First-principles data

## Ge2NbTiY2 [P-4m2]
PET-OMat-S (machine-learned potential) results
energy of formation: -0.70 eV per atom

## MgHfN2 [I-42d]
PBEsol results
remark: without LO-TO splitting
top optical phonon: 745 cm⁻¹